Simulation summary

[r2SCAN] beta-B6O: minimum boron–oxygen bond distance d_min = 1.49 Å, B–B nearest-neighbor distance = 1.69 Å
[r2SCAN] hexagonal Ir3Y7 (P63mc): 450 nm reflectance = 49 %, 550 nm reflectance = 44 %, 633 nm reflectance = 54 %, 650 nm reflectance = 55 %
[r2SCAN] tetragonal BiGaPt2Hf2 (I-42d): conduction-band effective mass = 0.75 mₑ
[r2SCAN] orthorhombic RhHf3N (Cmcm): density of states at the Fermi level with spin-orbit coupling = 0.43 per eV per atom, E_coh (SOC) = 6.85 eV atom⁻¹
[r2SCAN+U] orthorhombic CrScO4 (Fddd): net magnetic moment μ = 0.17 Bohr magnetons per atom
[r2SCAN] TmOs2 (P63/mmc): imaginary dielectric function ε2 (interband only) at 3 eV = 21, imaginary dielectric function ε2 (interband only) at 5 eV = 10
[r2SCAN] orthorhombic BiAg5Sc6 (Immm): imaginary dielectric function ε2 (interband only) at 3 eV = 10, imaginary dielectric function ε2 (interband only) at 5 eV = 5.7
[r2SCAN] orthorhombic Ga4AgPd (Fddd): 450 nm reflectance = 66 %, 550 nm reflectance = 70 %, 633 nm reflectance = 65 %, 650 nm reflectance = 65 %
[r2SCAN] orthorhombic SnNi4La (Cmmm): 400–700 nm absorption cross section per volume of a sphere in water in the small-particle limit = 22 μm²/μm³, 700–1350 nm absorption cross section per volume of a sphere in water in the small-particle limit = 5.0 μm²/μm³
[r2SCAN+rVV10] rhombohedral Y4P2Te (R-3m): density of states at the Fermi level with spin-orbit coupling = 0.41 per eV per atom
[r2SCAN] NaPO3NH3 (P63): ab-plane hole mass = 14 mₑ, m*h,∥c = 23 mₑ
[r2SCAN+rVV10 shifted to the HSE06 gap] triclinic C7H9LiO9S (P-1): refractive index at 589 nm in a direction 13° from the a axis = 1.53, principal refractive index at 589 nm approximately along b* = 1.80, n at 589 nm along the indicatrix axis 25° from the crystallographic c axis = 1.99
[r2SCAN] Rb2KZn2F7 (I4/mmm): number of 4p electrons per rubidium atom in filled states = 6.0, barycentre of the filled part of the Rb 4p band referenced to the valence band edge Ev = -8.22 eV, number of 3p electrons per potassium atom in filled states = 6.0, barycentre of the filled part of the K 3p band referenced to the valence band edge Ev = -10.58 eV, number of 3d electrons per zinc atom in filled states = 10, barycentre of the filled part of the Zn 3d band referenced to the valence band edge Ev = -3.20 eV
[r2SCAN] monoclinic InAu8Cu2 (C2/m): real part of the dielectric constant at a wavelength of 633 nm = -11, absorptive part ε2 of the complex permittivity for 633 nm light = 5.9
[r2SCAN+U] tetragonal WYBa2O6 (P42/m): stiffness coefficient c11 = 228 GPa, stiffness coefficient c12 = 113 GPa, stiffness coefficient c13 = 86.9 GPa, stiffness coefficient c33 = 271 GPa, stiffness coefficient c44 = 50.1 GPa, stiffness coefficient c66 = 110 GPa
[r2SCAN] trigonal Sn2AuFe (P-3m1): number of 3d electrons per iron atom in filled states = 6.7, mean energy of the filled iron 3d states measured from the Fermi level = -2.74 eV, number of 5d electrons per gold atom in filled states = 9.6, mean energy of the filled gold 5d states measured from the Fermi level = -5.37 eV, number of 5s electrons per tin atom in filled states = 1.6, mean energy of the filled tin 5s states measured from the Fermi level = -7.47 eV